DFT results

| Crystal | Space group | Case | Functional | Remark | Result |
|---|---|---|---|---|---|
| reaction IrI(CO)2(g) → IrI(CO)(g) + CO(g) | - | - | PBE0-D3(BJ)//ωB97X-D3(BJ) | not checked against measurements; includes a large, rough spin-orbit shift; a ground state's spin is unsure | bond dissociation energy at 0 K 2.65 eV |
| tetragonal (P42/nmc) HfO2 with Zr on 25% of the cation sites, with the dopants filling adjacent cation planes in turn, normal to the polar phase's b axis | - | stress-free, Hf24Zr8O64 cell | PBEsol | - | theoretical band gap (counting any defect levels) 4.4 eV |
| bare m-HfO2(-111) surface | - | etch step *Hf + *OH + HCl(g) → *Hf-Cl + H2O(g) (HCl turning OH into H2O; once the site has reacted with 1 HCl), in-plane supercell area: 1.31 nm2 | ωB97M-V//r2SCAN+rVV10 | not checked against measurements | adsorption energy before reaction (negative if bound) -0.42 eV; reaction energy (from the separated reactants to the adsorbed products, before desorption) -0.79 eV |
| anatase TiO2 with 4 Si for Ti in 8 formula units | - | one quasi-random cell, stress-free | HSE06 on r2SCAN+rVV10 geometries | the same calculation in r2SCAN+rVV10 missed its lab check; these methods wrongly put other TiO2 phases below rutile | energy relative to the rutile phase -10.6 meV per formula unit |
| Pt(111) with its terrace covered by 8.4 F per nm² | - | etch step *PtF3 + *F → PtF4(g) (the Pt is an adatom, and takes F from the terrace), in-plane supercell area: 1.07 nm2 | r2SCAN+rVV10 | not checked against measurements; its electronic state is in doubt | reaction energy (to the adsorbed products, before desorption) -0.17 eV; reaction energy (to the adsorbed product in its lowest form found) -0.37 eV |
| surface reaction CH3C(ads) → CH3(ads) + C(ads) on the Si/Ti-terminated (131) face of C54-TiSi2 (lattice parameters a < b < c) | - | - | RPBE//rev-vdW-DF2 | the surface itself rearranges | activation barrier from the adsorbed reactant 1.52 eV |
| unsupported 6-cation-layer ZrO2 (001) slab cleaved from the centrosymmetric orthorhombic Pbcn phase | - | indexed with a = 5.0 Å, b = 5.6 Å, c = 5.2 Å, coverage of 1 H2O per 28 Å² on each surface | r2SCAN on r2SCAN+rVV10 geometries | the same calculation in r2SCAN+rVV10 missed its lab check; the Pbcn crystal isn't quite a minimum; it may have no barrier to the lower form; only metastable | surface energy (mean of both faces, relative to the crystal and free H2O at 0 K) 0.8 J/m2 |
| ZnPd2 | Pnma | - | rev-vdW-DF2 | not checked against measurements; counts from a falsely ferromagnetic state of an element | harmonic free energy of formation at 200 °C -0.448 eV/atom; harmonic free energy of formation at 300 °C -0.446 eV/atom; harmonic free energy of formation at 400 °C -0.444 eV/atom |
| polar orthorhombic ZrO2 (space group Pca2_1) with 12.5% of the cations replaced by Y and 6.25% by W | - | at zero stress, single quasirandom Zr26Y4W2O64 supercell without domain walls, tensor axes: 1 long axis, 3 along P (P = 0 in fluorite) | HSE06 | not checked against measurements | piezoelectric constant d33 -2.3 pm/V; piezoelectric constant d31 -7.7 pm/V; piezoelectric constant d32 -2.2 pm/V; piezoelectric constant d15 -6.7 pm/V; piezoelectric constant d24 5.8 pm/V; piezoelectric constant d33,f of a clamped film (along c) -4.68 pm/V |
| model structure 2 for the SiO2-on-Si(001) system | - | added Cl atom (bonded to 2 Si at 2.25 to 2.26 Å with an angle of 105°; 0.2 Å into the Si from the interface) at a regular Si-Si bond with added Cl (charge +1; 1.5 Å into the Si from the interface) in a stack | PBEsol ΔSCF on HSE06 geometries | atoms' shifts narrowly missed their lab check; one small model of the interface; the named bond stays whole, and another breaks | core-level Cl 2p3/2 binding energy (from the valence band maximum of Si, calibrated to one measured line) 200.38 eV |
| WF6 on fluorinated cubic bixbyite In2O3(111) with F_br at 3.4 nm⁻² | - | adsorbed as the whole molecule, 0.56 per square nanometre | rev-vdW-DF2//r2SCAN+rVV10 | not checked against measurements; at best metastable, as a reacted form is lower in r2SCAN+rVV10; a bond of the surface opens | adsorption energy (negative if bound) -0.87 eV |
| rearranged configuration of F- and NH-bearing amorphous Si3N4 | - | recoil ejection of H from the surface, PKA: outermost H with 1 H–N bond to the surface, direction: outward normal, cell: 1.16 nm², temperature: 0 K | r2SCAN | not checked against measurements; a learned potential made the glass | frozen-atom removal energy (to take neutral H far away with every atom frozen) 5.05 eV |
| gaseous InCl(OH2) | - | name: aquachloroindium | CCSD(T)//ωB97X-D3(BJ) | not checked against measurements | vertical ionization energy 9.22 eV; adiabatic ionization energy 8.63 eV; vertical electron affinity 0.10 eV; adiabatic electron affinity (the anion is in loosely held pieces) 0.50 eV; anion vertical detachment energy (the anion is in loosely held pieces) 0.92 eV |
| substitutional F on the O site in amorphous Ga-Zn-O (Ga:Zn = 1:1) | - | parent site O, CN = 4: Ga (1.83 Å), Zn (1.97, 2.07, 2.31 Å) | r2SCAN | a learned potential made the glass; not checked against measurements; one site in one model | transition level below conduction band (+1/-1) -0.57 eV |
| reaction RuCp2(g) + 9 O2(g) → Ru(s) + 8 CO2(g) + 2 CO(g) + 5 H2(g) | - | - | ωB97M-V with measured sublimation enthalpies | this method missed its lab check | reaction enthalpy at 298 K -36.51 eV |
| Mo(110) (clean surface) | - | butyltrihydroxysilane adsorbed, 1.12 nm² periodic slab model | rev-vdW-DF2//r2SCAN+rVV10 | this method missed its lab check on desorption | molecular adsorption energy (negative if bound) -1.74 eV |
| aqueous-phase silicon–oxygen bond scission by HF2⁻ in silicon oxynitride modeled as the Si(OSiH3)2(NH2)-OSiH3 cluster | - | 3 added explicit waters, c(etchant) = 1 mol/L, along the associative path | ωB97M-V/SMD//B3LYP-D4 | this method missed its lab check; probably overstates the barrier, as another protonated group would leave first | gas-phase electronic part of the Gibbs energy barrier at 25 °C 50.8 kJ/mol; continuum solvation part of the Gibbs energy barrier at 25 °C 23.2 kJ/mol; zero-point part of the Gibbs energy barrier at 25 °C -2.9 kJ/mol; thermal enthalpy part of the Gibbs energy barrier at 25 °C -2.3 kJ/mol; entropic (-TΔS) part of the Gibbs energy barrier at 25 °C 5.0 kJ/mol |
| diamond cubic Si | Fd-3m | Sn on Si's site next to Zn on Si's site, charge -1, spin 1/2, about C3v symmetry | HSE06 | - | net spin on all the Si atoms 0.54 electrons; net spin on all the Sn atoms 0.31 electrons; net spin on all the Zn atoms 0.15 electrons |
| the aqueous cleavage of the Si-N bond of Si(CH3)(OH)2-NHSiH3 (a cluster model of SiCN) by F⁻ | - | 3 further explicit waters, etchant at 1 mol/L, associative path | r2SCAN-D4/SMD//B3LYP-D4 | this method missed its lab check; the change with temperature is unreliable; ωB97M-V's Si-N barriers are far below those from measured etch rates | log10 of the Eyring rate per bond in s⁻¹ (80 °C, 1 mol/L of etchant) 1.5 |
| gas-phase reaction GaMe2(OSiH3) → GaMe(OSiH3) + Me | - | - | ωB97M-V//PBE0-D3(BJ) | not checked against measurements | bond dissociation enthalpy at 298 K 314.1 kJ/mol; Gibbs energy of reaction at 298 K and 1 bar 270 kJ/mol; Gibbs energy of reaction at 500 K and 1 bar 238 kJ/mol; Gibbs energy of reaction at 700 K and 1 bar 207 kJ/mol |
| gaseous Nb(SH)3 | - | name: tris(sulfanyl)niobium | ωB97M-V//ωB97X-D3(BJ) | - | Nb 4d share of the orbital emptied by vertical ionization 80 %; Nb 5s share of the orbital emptied by vertical ionization 11 %; root-mean-square radius of the orbital emptied by vertical ionization 1.4 Å |
| IGZO | R3m | substitutional titanium on the zinc site, ordered cell, q = +2, no phonon-electron scattering, n_def = 1e20 cm⁻³, isotropic average | HSE06 (partly with r2SCAN force constants) + T-matrix and Boltzmann transport | the same calculation in r2SCAN missed its lab check on dopants that give free carriers; the defect's scattering is probably a little low; the real, disordered material conducts heat much less well | lattice thermal conductivity at 200 K 35.2 W/(m K); lattice thermal conductivity at 400 K 15.7 W/(m K); lattice thermal conductivity at 600 K 10.2 W/(m K) |
| elementary step C2H2* → CHC* + H* on the Si-terminated (011) surface of PtSi (axes b < a < c) | - | - | harmonic transition-state theory on rev-vdW-DF2 | this method missed its lab check on barriers | log10 of the forward rate constant in s⁻¹ (200 °C) -7.4; log10 of the forward rate constant in s⁻¹ (300 °C) -3.6; log10 of the forward rate constant in s⁻¹ (400 °C) -0.9; log10 of the backward rate constant in s⁻¹ (300 °C, per site at unit coverages) -0.1; log10 of the reaction probability per collision from the gas (300 °C) -1.0 |
| amorphous MoO3 with 4.1 OH per nm² (a model of molybdenum's native oxide) | - | reaction O-H* + Hf(NMe2)4 → O-Hf(NMe2)3* + HNMe2 (Hf(NMe2)4 = tetrakis(dimethylamido)hafnium) at a full inhibitor layer of aniline (bound by aniline + OH* → C6H6N* + H2O; 2.7 per nm²), 1.46 nm² cell | r2SCAN+rVV10 | not checked against measurements; a structure isn't fully relaxed; one patch of a glass that a learned potential made | reaction energy (from the separated reactants to the separated products) -1.98 eV |